DFT results

1. AgBC<sub>4</sub>N<sub>4</sub> in P-43m, N-site Zn (ZnN), sublattice concentration 1/16: r2SCAN+D3(BJ) net spin magnetic moment per cell 1 μ_B, maximum site-projected spin moment 0.742 μ_B
2. HfSnS<sub>3</sub>Se in Imm2, S-site P (PS) (site 1 of 3), sublattice concentration 1/12: TM (remark: doubtful) net spin magnetic moment per cell 0.333 μ_B, maximum site-projected spin moment 0.089 μ_B
3. Cs<sub>2</sub>MnF<sub>5</sub> in P4/mmm, Mn-site Zn (ZnMn), sublattice concentration 1/4: DFT-r2SCAN (remark: not the ground state) net spin magnetic moment per cell 11 μ_B, maximum site-projected spin moment 3.292 μ_B
4. BiAs<sub>2</sub>S<sub>4</sub> in P1, Bi-site Ge (GeBi) (site 1 of 2), sublattice concentration 1/4: SCAN+rVV10 net spin magnetic moment per cell 0.999 μ_B, maximum site-projected spin moment 0.178 μ_B
5. NbMoS<sub>3</sub>Se in Cm, Se-site Bi (BiSe) (next to 3 Mo), sublattice concentration 1/6: r2SCAN+D3(BJ) (remark: doubtful: two programs disagree under rVV10) net spin magnetic moment per cell 2.413 μ_B
6. RhTeBr in P3m1, Rh-site Pd (PdRh), sublattice concentration 1/9: rVV10 (remark: doubtful) net spin magnetic moment per cell 0.407 μ_B, maximum site-projected spin moment 0.116 μ_B
7. CrRh2Ni5 in Pbam, neutral Ni vacancy (site 1 of 3), 32-atom cell: r2SCAN+rVV10 (remark: doubtful: the cells may be in different spin or electronic states, so their differences needn't come from the stated change) net spin magnetic moment per cell 19.06 μ_B
8. ordered YSc<sub>0.5</sub>Al<sub>0.5</sub>N<sub>2</sub> in I-4, N-site O (ON), doped with 25% oxygen: rSCAN net spin magnetic moment per cell 0.991 μ_B, maximum site-projected spin moment 0.240 μ_B
9. MoGe<sub>5</sub>N<sub>8</sub> in Pm, pair in the middle configuration: DFT-PBEsol net spin magnetic moment per cell 2.075 μ_B, maximum site-projected spin moment 1.162 μ_B, pair interaction energy (negative = attractive) -0.485 eV
10. Mn<sub>2</sub>Cr<sub>3</sub>GaS<sub>8</sub> in R-3m, Mn-site Fe (FeMn), sublattice concentration 1/4: WC net spin magnetic moment per cell 1 μ_B, maximum site-projected spin moment 4.369 μ_B
11. rhombohedral beta-CuCNS, Cu-site Cd (CdCu), doped with 6.25% cadmium: DFT-PBEsol net spin magnetic moment per cell 1 μ_B, maximum site-projected spin moment 0.150 μ_B
12. SrIn2O4 in Fd-3m, N substituting for O, 1 in 16: PBEsol+SOC net spin magnetic moment per cell 0.999 μ_B, maximum site-projected spin moment 0.517 μ_B, maximum absolute m<sub>orb</sub> over all atomic sites 0.008 μ_B
13. reidite (ZrSiO<sub>4</sub>), O-site C (CO), sublattice concentration 1/16: r2SCAN+rVV10 net spin magnetic moment per cell 2 μ_B, maximum site-projected spin moment 0.932 μ_B
14. n = 2 Ruddlesden–Popper Sr<sub>3</sub>Ti<sub>2</sub>O<sub>7</sub>, O-site Br (BrO) (site 2 of 3), sublattice concentration 1/14: DFT-PBEsol (remark: doubtful) net spin magnetic moment per cell 0.253 μ_B, maximum site-projected spin moment 0.069 μ_B
15. wolframite-type NiMoO4 in P2/c, Re substituting for Mo, 1 in 4: DFT-r2SCAN (remark: not the ground state) net spin magnetic moment per cell 7 μ_B, maximum site-projected spin moment 1.629 μ_B
16. CrMn<sub>2</sub>InN in Cmmm, neutral Mn antisite on the Cr site (MnCr), periodic cell with 30 atoms: DFT-HSE06 net spin magnetic moment per cell 2.186 μ_B, maximum site-projected spin moment 3.311 μ_B